Calculated properties

Compound  System  Theory  Remark  Change in adsorption energy relative to the clean surface (positive = weaker binding) [eV]
Ir(MeCp)(cod) adsorbed on Ir(211) precovered with 7.7 NH per nm²  1.82 nm² cell, cod: 1,5-cyclooctadiene  optB88-vdW//rev-vdW-DF2  the same calculation in rev-vdW-DF2 missed its lab check on clean surfaces; an adsorbate's ring lies on the surface, and has nearly left its metal; it binds differently on the clean surface  2.99